DFT results

formula, symmetry, system, method, remark, result
aqueous-phase scission of the silicon–oxygen bond in Si(OSiH3)2(OH)-OH (a molecular model for SiO2) by HF, -, "associative attack at 1 molar etchant, with 3 more water molecules included explicitly", DLPNO-CCSD(T)/CBS//B3LYP-D4 plus ωB97M-V/SMD solvation, this method missed its lab check, Gibbs free energy of the product complex relative to the separated reactants at 25 °C 4.9 kJ mol⁻¹
single O2 molecule in an interstitial position in low-density (5.24 g/cm³) amorphous InGaZnO4, -, "ε_F at the CBM, chemical potential taken from O2 gas", r²SCAN, "a learned potential made the glass; not checked against measurements, and a related check on crystals missed; without dispersion", standard deviation of the energy of formation at charge 0 across sites neighbouring voids 0.07 eV; standard deviation of the energy of formation at charge -1 across sites neighbouring voids 0.27 eV; standard deviation of the energy of formation at charge -2 across sites neighbouring voids 0.39 eV
4H-silicon carbide, "P6_3mc, hexagonal", "N_C–O_i center, polytype 4H, total charge Q = +1, local symmetry Cs", HSE06 at r²SCAN's lattice, -, d(O–C) at the defect 1.408 Å; average N–Si bond length over 3 bonds to the defect N 1.842 Å
Y3Tl5, "Cmcm, orthorhombic", r2SCAN-optimized geometry with lattice parameters b < a < c, r²SCAN+SOC + Boltzmann transport with a constant mean free path, the same calculation in r2SCAN missed its lab check, apparent carrier concentration from the magnitude of the mean Hall coefficient at 295 K 3.10 ×10²² cm⁻³; μ_H/λ at 295 K (mean free path λ in nm) 0.725 cm²/Vs
atomic oxygen on the bare Cu(110) surface, -, 0.93 adsorbates per nm², r²SCAN+rVV10, -, "min. d(O–Cu), adsorbate O to surface Cu 2.01 Å"
aqueous-phase silicon–oxygen bond scission by HF with H3O⁺ participation in silicon oxynitride modeled as the Si(NH2)3-OSiH3 cluster, -, "1 M pre-complexed etchant, +3 explicit H2O, associative route", ωB97M-V/SMD//B3LYP-D4, this method missed its lab check, product complex (PC) electronic energy relative to infinitely separated reactants -238.5 kJ mol⁻¹
Sr-doped monoclinic ZrO2 (P21/c) with Sr on 9.38% of cation sites and charge-compensating vacancies on 4.69% of O sites, -, "unstressed, disorder represented by a single Zr29Sr3O61 quasirandom cell", r²SCAN+rVV10, -, calculated density 5.607 g/cm³; effective polar phonon frequency 330 cm^-1
rutile modification of TiO2, -, "(101) film at -1% biaxial strain, space group P21/c, the ideal rutile cell's axes", PBEsol on r²SCAN+rVV10 geometries, this method missed its lab check, a-axis high-frequency permittivity ε_∞ 7.49; ε_∞ along b 7.45; high-frequency dielectric constant along c 8.79